[DFT-r2SCAN] Ag4 Al5 Cu1 (space group P4/mmm, #123), at the lattice parameters of Ru4CuAl5: nearest-neighbor distance averaged over all atoms = 2.567 Å, Ag-site bond distance averaged over the first neighbor shell = 2.706 Å
[DFT-r2SCAN] GeSi7 (space group P-43m), -1.2% uniaxial strain along [111]: cell parameter a = 5.451 Å, mass density = 2.761 g/cm^3, nearest-neighbor distance averaged over all atoms = 2.347 Å, d_min(Si–first shell) = 2.341 Å, first-shell Si bond distance (max.) = 2.387 Å, strain averaged over the two transverse directions = 0.208 %